Formula	Space group	Case	Method	Remark	Result
Mo2Ru4IrAl	R-3m, #166	-	PBEsol	-	density of states within about 0.2 eV of the Fermi energy 0.285 states/eV per atom; Hill-averaged shear modulus G_H 134.7 GPa; Young's modulus (Voigt–Reuss–Hill average) 348.5 GPa; elastic tensor component C11 527.0 GPa; elastic tensor component C12 238.5 GPa; elastic tensor component C13 136.1 GPa
ordered W0.5Mo0.5Si2	P4/nmm, #129	-	PET-OMat-S (machine-learned potential)	-	bulk modulus 209 GPa
Ca2Co3Au	R-3m	-2% biaxial strain in the (10-10) plane	PBEsol	-	total magnetic moment per atom 0.6 μ_B/atom
TaSiCSn	R3m	-	HSE06	without LO-TO splitting	top zone-centre optical mode 918 1/cm
ordered Cs0.5Na0.5I	P4/nmm, #129	-	MS0	-	E_form -1.6 eV per atom
CaCd3F8	Pm-3m	-	BEEF-vdW	-	E_form -2.8 eV per atom
La3YTe4F4	P2/m, #10	-	HSE06	doubtful: the cell and its end members may not have kept one structure	mixing enthalpy with respect to R-3m LaTeF and R-3m YTeF 46.78 meV/atom
NaSnCl3	R3c	-	mBEEF	-	volume per atom 30 A^3/atom
SrVP2O8	C2/m	-	HSE06	doubtful	average electron effective mass 3.53 m_0
NbMoCN	R3m	on the lattice of NbZrCN	PBEsol	-	frequency of the lowest Γ-point optical mode (negative values denote imaginary frequencies) 129.8 1/cm
ZnRu2B2	P4/mbm	on the lattice of MgRu2B2	LDA	-	density of states within about 0.2 eV of the Fermi energy 0.418 states/eV per atom
Sc2SnS4	R-3m, #166	-	rVV10	without LO-TO splitting	top zone-centre optical mode 324 1/cm
BaLaCu2Ge2	P4mm, #99	-	r2SCAN	-	resistivity ρ at 300 K 55 μΩ-cm
Be2Al2Si2P5N	P1	-2.4% uniaxial strain along [100]	r2SCAN	without LO-TO splitting	top zone-centre optical mode 685 1/cm
BaGaAlSe4	P4/nbm, #125	-	MS0	-	volume per atom 30 A^3/atom
TlTeS	P1	-	WC	-	calculated electronic band gap 0.4 eV